Calculated properties

[DFT (r2SCAN)] cubic AlLa3O [Pm-3m], neutral La monovacancy, 40-atom host supercell: avg. 1NN radial relaxation around the defect (+ outward, − inward) = -0.001 Å, maximum host-atom displacement = 0.145 Å
[hybrid DFT (HSE06)] monoclinic TaNa2CsSe3S [Cm]: calculated band gap Eg = 2.97 eV
[DFT (PBEsol)] monoclinic RbGeBr2I [P21/m], neutral I monovacancy, 30-atom host supercell (remark: doubtful: it relaxed to a cell whose proportions differ from the given one's by over 8%): total magnetization of the cell = 1 μ_B, maximum site-projected spin moment = 0.327 μ_B
[DFT (PBEsol)] Ti6Co7Al16 [Fm-3m], Sc substituting for Ti, 1 in 6: electronic density of states near the Fermi level (within about 0.4 eV) = 0.728 states/eV per atom, electron spin polarization in an energy window around EF = -3.13 %, total magnetization of the cell = 2.159 μ_B, maximum site-projected spin moment = 0.230 μ_B